Simulation summary

MACE-MPA-0 (machine-learned potential) gives TiNiCu2 [F-43m] a ΔEf of -0.16 eV per atom.
N12 predicts that FeB-type TiSi [Pnma] (+2.4% shear strain between [001] and [100]) has an average DOS within approximately ±0.2 eV of the Fermi level of 0.328 states/eV per atom, an E_strain of 2.789 meV/atom and a shear stress component of 2.597 GPa.
DFT (r2SCAN) gives CoNi7 [Fm-3m] an atomic volume of 10.6 A^3/atom.
hybrid DFT (HSE06) gives Ga3Al5Sb7As [R3m] a theoretical energy band gap of 0.81 eV.
DFT (PBEsol) predicts that HfZr3Ni2Ge2Si2 [Cm] (-4.5% isotropic strain within the (010) plane) has an atomic volume of 15.2 A^3/atom.
DFT (PBEsol) gives CaMg5GaSn [C2/c] a ΔEf of -0.21 eV per atom.
DFT (PBEsol) gives VSn4 [I-42m] (+2% axial strain in the [100] direction) a theoretical energy band gap of 0.00 eV.
DFT (r2SCAN) predicts that ZrAl2N [Cmmm] has a θD^el of 539.7 K.
DFT (r2SCAN) predicts that Mn8V3CrIr4 [Pm-3m] (remark: doubtful) has a theoretical energy band gap of 0.00 eV.
AM05 predicts that InGa3N3Sb [Cm] (+1.2% isotropic strain within the (001) plane) (remark: doubtful) has an average DOS within approximately ±0.2 eV of the Fermi level of 0.153 states/eV per atom and an E_strain of 1.344 meV/atom.
hybrid DFT (HSE06) predicts that CoPt7 [Fm-3m] has an atomic volume of 14.9 A^3/atom.
DFT (r2SCAN) predicts that lithium pertechnetate [Cmcm] has a me* of 2.12 m0.
DFT (r2SCAN) predicts that RuCo2NiSi2 [P3m1] has a net spin moment of 0.37 μB per atom.
PET-MAD-S 1.6 (machine-learned potential) predicts that RbGaP [C2/m] (remark: without LO-TO splitting) has an ω_max(Γ) of 290 cm⁻¹.
DFT (PBEsol) predicts that MgAl2SiO6 [R-3] has a static dielectric constant of 9.7.
SevenNet-0 (machine-learned potential) gives Ti3B2O [C2/c] a ΔEf of -1.21 eV per atom.
DFT (PBEsol) predicts that MoTi3NiSi7 [Pmm2] (lattice fixed to that of MoCo3NiSi7) has an average DOS within approximately ±0.4 eV of the Fermi level of 0.491 states/eV per atom.
DFT-LDA predicts that PbSe3 [P21/m] (remark: doubtful: it includes the strain energy of another functional's geometry) has a ΔEf of -0.14 eV per atom.
DFT (r2SCAN) gives ordered Sr0.5Ca0.5As2 [C2/m] an average DOS within approximately ±0.2 eV of the Fermi level of 0.358 states/eV per atom.
WC predicts that LiNbIrAl [F-43m] has an isotropic aggregate VP of 5.774 km s⁻¹, a polycrystalline shear wave velocity of 3.244 km s⁻¹ and a θD^el of 441.9 K.
PET-OMAD-S (machine-learned potential) predicts that Cd2HgS3 [P3m1] has an atomic volume of 24.9 A^3/atom.
MACE-MPA-0 (machine-learned potential) predicts that LaYTa2O8 [C2] has an atomic volume of 13.3 A^3/atom.
hybrid DFT (HSE06) predicts that MgPtGa [I4mm] has a theoretical energy band gap of 0.00 eV.
DFT (r2SCAN) predicts that CoGa2Al6 [P-62m] has a cell parameter a of 6.788 Å, a lattice parameter c of 3.528 Å, a density ρ of 4.250 g/cm3 and a mean nearest-neighbor separation of 2.480 Å.
HISS predicts that TiRh4Zn2Ge [P4/mmm] (ordered, space group P4/mmm, 33% unlike pairs) (remark: doubtful: it includes the strain energy of another functional's geometry) has an energy per atom referenced to the P4/mmm-ordered phase with 100% unlike pairs of -31.92 meV/atom.
DFT (r2SCAN) predicts that ordered Ga0.5Al0.5N [Cm] (-2.4% isotropic strain within the (001) plane) has a hole effective mass (harmonic mean over directions) of 0.642 m0, an E_strain of 16.80 meV/atom and an average in-plane normal stress (+ tensile, − compressive) of -10.33 GPa.
When Np (P4/nmm) is measured, a = 4.9, c = 3.39 Å (β (Ad), form stable at 278-540 C) and the density is 19.36 g/cm³ (β, high-temperature phase). DFT (r2SCAN) gives Np [P4/nmm] a cell parameter a of 4.570 Å, a lattice parameter c of 3.475 Å, a density ρ of 21.69 g/cm3, a mean nearest-neighbor separation of 2.523 Å, a minimum first-shell coordination distance d_min of Np of 2.523 Å and a longest Np bond length in the first coordination shell of 2.523 Å.
MACE-MPA-0 (machine-learned potential) predicts that Ru5Cu2Ni [R-3m] has an elastic stiffness c11 of 391.2 GPa, an elastic stiffness c12 of 212.8 GPa, an elastic stiffness c13 of 145.8 GPa, an elastic stiffness c33 of 458.2 GPa and an elastic stiffness c44 of 39.95 GPa.
DFT-LDA gives B2 strontium oxide (at a pressure of 10 GPa) a hole effective mass (harmonic mean over directions) of 0.738 m0.
r2SCAN+rVV10 predicts that NiAg4 [Immm] has a ΔEf of 0.17 eV per atom.
MACE-MPA-0 (machine-learned potential) gives Sr2NbO4 [I4/mmm] (remark: without LO-TO splitting) an ω_max(Γ) of 556 cm⁻¹.
hybrid DFT (HSE06) predicts that Mg2ZnAs2 [Ibam] (+1.5% axial strain in the [001] direction) has a theoretical min. direct gap of 0.212 eV.